LiNaO6Ta2 (No. 25)
functional: MACE-MPA-0 (machine-learned potential)
G_VRH: 70.29 GPa
isotropic Young's modulus in the Voigt–Reuss–Hill (VRH) scheme: 181.5 GPa
ν_H: 0.291
speed of sound (longitudinal, polycrystalline): 6.127 km/s
aggregate shear-wave velocity V_S: 3.326 km/s
Debye characteristic temperature from elastic data: 472.9 K

BiCl12Cs4Ta (No. 166), -0.5% biaxial strain parallel to (0001)
functional: PET-MAD-S 1.6+D3(BJ) (machine-learned potential)
energy difference ΔE with respect to the unstrained lattice: 0.110 meV atom⁻¹
half-trace of the in-plane stress tensor (compression negative): -0.117 GPa

O6SnSr2Ti (No. 87), at a pressure of 2.5 GPa
functional: HSE06 hybrid DFT
calculated direct gap E_g,dir: 4.860 eV

Ag2Na (No. 227)
functional: GGA-PBEsol
near-Fermi-level density of states (DOS, window half-width ≈ 0.2 eV): 0.277 states/eV per atom
G_VRH: 28.12 GPa
isotropic Young's modulus in the Voigt–Reuss–Hill (VRH) scheme: 72.65 GPa
C11: 85.84 GPa
C12: 44.36 GPa
C44: 34.47 GPa

hexagonal B2Re (No. 194), [1-100] axis strained uniaxially by +2%
functional: GGA-PBEsol
calculated E_gap: 0.00 eV

Ba2HfO6Pb (No. 123)
functional: PW91
electron effective mass m*: 0.17 m₀

Ag3Sn2Zr3 (No. 99)
functional: GGA-PBE
remark: doubtful: it includes the strain energy of another functional's geometry
formation energy: -0.21 eV/atom

Al3CoIrPt (No. 99), [100] axis strained uniaxially by +0.8%
functional: GGA-PBEsol
near-Fermi-level density of states (DOS, window half-width ≈ 0.2 eV): 0.403 states/eV per atom
energy difference ΔE with respect to the unstrained lattice: 0.452 meV atom⁻¹
uniaxial stress σ (positive in tension): 1.327 GPa

GeN8Si5 (No. 82), +1.6% biaxial strain in (001), no Poisson relaxation
functional: HSE06@PBE
calculated direct gap E_g,dir: 4.920 eV

Ba2O6SnTa (No. 123)
functional: GGA-PBEsol
calculated density: 7.671 g cm⁻³
average nearest-neighbor distance: 2.209 Å
a-axis lattice constant: 4.149 Å
c: 8.430 Å
mean distance between the tantalum site and the 6 closest atoms: 2.035 Å

HfInZr2 (No. 225)
functional: WC
near-Fermi-level density of states (DOS, window half-width ≈ 0.2 eV): 1.440 states/eV per atom
average Fermi velocity: 2.310 10⁵ m/s

Mg2CdSnO4 (Pm)
functional: rev-vdW-DF2
cell volume per atom: 12.9 Å^3/atom

W5Mo2 (I4/mmm), -1.2% biaxial strain in the (001) plane
functional: r2SCAN meta-GGA
calculated E_gap: 0.00 eV

KCoF3 (P4/mmm), +1.6% uniaxial strain along [110]
functional: GGA-PBEsol
average transverse strain: -0.513 %

MnFePt2 (I-4m2)
functional: GGA-PBEsol
remark: not the ground state
near-Fermi-level density of states (DOS, window half-width ≈ 0.2 eV): 0.821 states/eV per atom
average Fermi velocity: 2.995 10⁵ m/s
spin polarization ratio near the Fermi energy: -20.73 %
largest local spin magnetic moment μ_spin: 3.466 μB

Hf3Se8Sn (No. 12)
functional: PET-MAD-S 1.6 (machine-learned potential)
cell volume per atom: 25.4 Å^3/atom